We ran PBEsol on r2SCAN+rVV10 geometries on the short-circuited Rh/KNbO$_3$/Rh heterostructure (tetragonal P4mm film, all layers (001)-oriented) (thickness 16 cation planes, NbO$_2$ at the lower interface and KO at the upper, fcc Rh at the film's in-plane lattice constant, abrupt interfaces, one domain, P↑ pointing at the top interface) (remark: not checked against measurements; sensitive to the k-mesh; a band edge is near the Fermi level in r2SCAN+rVV10, so carriers may spill into the film) and found that its out-of-plane electric field in the film (negative when opposite to the polarization) is -0.5 MV/cm.

We ran TASK on r2SCAN+rVV10 geometries on a shorted capacitor of wurtzite AlN (0001) between Ti-ended TiN(111) electrodes (8 cation planes thick, rock-salt TiN strained to fit the film, abrupt single-domain model, with 1/3 N added for each outermost cation at its top interface, polarized away from the top interface) (remark: not checked against measurements) and found that its out-of-plane electric field in the film (negative when opposite to the polarization) is -2.5 MV/cm.

When the short-circuited Cr/PbTiO$_3$/Cr heterostructure (tetragonal P4mm film, all layers (001)-oriented) (16 cation planes thick, ending in TiO2 below and PbO above, bcc Cr strained to fit the film, abrupt single-domain model, polarized toward the top interface) is calculated with r2SCAN+rVV10 (remark: not checked against measurements; carriers spilled into the film in r2SCAN+rVV10, so barriers and fields reflect a pinned band edge, not the interface), the out-of-plane electric field in the film (negative when opposite to the polarization) is -1.7 MV/cm.

When a shorted capacitor of polar (Pca21) HfO2 (001) between Ta-ended TaC(111) electrodes (8 cation planes thick, rock-salt TaC strained to fit the film, abrupt single-domain model, polarization counted from cubic fluorite) is calculated with PBEsol on r2SCAN+rVV10 geometries (remark: not checked against measurements), the out-of-plane electric field in the film (negative when opposite to the polarization) is 4.4 MV/cm.

When a shorted thin-film capacitor of wurtzite-structured ZnO(0001) with C-terminated TaC(111) as top and bottom electrodes (single-domain film of 8 cation layers, sharp interfaces, rocksalt TaC electrodes strained to the film lattice) is calculated with PBEsol on r2SCAN+rVV10 geometries (remark: not checked against measurements; carriers spilled into the film in r2SCAN+rVV10, so barriers and fields reflect a pinned band edge, not the interface), the out-of-plane electric field in the film (negative when opposite to the polarization) is 8.0 MV/cm.

When a shorted capacitor of wurtzite Zn0.67Mg0.33O (0001) between Hf(0001) electrodes (8 cation planes thick, ordered alloy with zigzag chains of the rarer cation, hcp Hf strained to fit the film, single domain) is calculated with PBEsol on r2SCAN+rVV10 geometries (remark: not checked against measurements; an interface reacted; a band edge is near the Fermi level in r2SCAN+rVV10, so carriers may spill into the film), the out-of-plane electric field in the film (negative when opposite to the polarization) is 0.6 MV/cm.

When a shorted capacitor of tetragonal (P4mm) PbZr0.5Ti0.5O3 (001) between TiN(001) electrodes (17 cation planes thick, ending in (Zr,Ti)O2, ordered alloy, rock-salt TiN strained to fit the film, abrupt single-domain model) is calculated with RPBE on r2SCAN+rVV10 geometries (remark: not checked against measurements; the electrode is strained by up to 5.5%; carriers spilled into the film in r2SCAN+rVV10, so barriers and fields reflect a pinned band edge, not the interface), the out-of-plane electric field in the film (negative when opposite to the polarization) is -1.6 MV/cm.

We ran LDA on r2SCAN+rVV10 geometries on a shorted capacitor of polar (Pca21) HfO2 (001) between Cu(111) electrodes (8 cation planes thick, fcc Cu strained to fit the film, abrupt single-domain model, polarization counted from cubic fluorite) (remark: not checked against measurements; the electrode is strained by up to 5.3%) and found that its out-of-plane electric field in the film (negative when opposite to the polarization) is 3.1 MV/cm.